First-principles data

W5Si3 (101)/Ta (110) junction, lattice match 2 / r²SCAN+rVV10 / W_sep: 4.86 J/m2 / minimum interfacial distance: 2.57 Å / contact potential difference Φ(W5Si3) − Φ(Ta): -0.168 eV
In (101)/Tm (10-10) junction, lattice match 2 / r²SCAN+rVV10 / W_sep: 2.30 J/m2 / minimum interfacial distance: 3.07 Å / contact potential difference Φ(In) − Φ(Tm): 0.386 eV
PtSe2 (0001)/CaZnF4 (112) junction / r²SCAN+rVV10 (remark: this method failed a lab check: work of separation) / W_sep: 0.412 J/m2
SiB3 (110)/Ge (110) junction / r²SCAN+rVV10 / W_sep: 2.39 J/m2 / minimum interfacial distance: 2.06 Å / interface dipole barrier: -0.596 eV